Calculated properties

## carbon (C) in Fd-3m, cubic, substitutional I impurity (I_C), defects of charge +1, ignoring scattering from mobile carriers
HSE06 (partly with r2SCAN force constants) + T-matrix and Boltzmann transport results
remark: the same calculation in r2SCAN missed its lab check on dopants that give free carriers; rough, as it's largely extrapolated to long waves; from a small supercell, whose images affect the defect strongly; the force constants are rough
κ_ph (T = 300 K, n_def = 1 × 10²¹ cm⁻³): 92.1 W m⁻¹ K⁻¹

## 3C-SiC in F-43m, interstitial As, charge +5, no free-carrier scattering
PBEsol (partly with r2SCAN force constants) + T-matrix and Boltzmann transport results
remark: the same calculation in r2SCAN missed its lab check on dopants that give free carriers; the defect's scattering is probably a little low; may not be converged in the phonon mesh
phonon thermal conductivity at 300 K and a defect density of 1 × 10¹⁷ cm⁻³: 479 W m⁻¹ K⁻¹
κ_ph (T = 300 K, n_def = 1 × 10¹⁸ cm⁻³): 449 W m⁻¹ K⁻¹
phononic thermal conductivity at 300 K with 1 × 10¹⁹ defects per cubic centimetre: 324 W m⁻¹ K⁻¹
phononic thermal conductivity at 300 K with 1 × 10²⁰ defects per cubic centimeter: 152 W m⁻¹ K⁻¹

## sapphire (aluminum(III) oxide), Al-site Ir (Ir_Al), charge state 0, 1×10²⁰ defects per cm³
r2SCAN + T-matrix and Boltzmann transport results
remark: this method missed its lab check
lattice thermal conductivity perpendicular to the c axis at 300 K: 25.4 W m⁻¹ K⁻¹
κ_L ∥ c at 300 K: 26.1 W m⁻¹ K⁻¹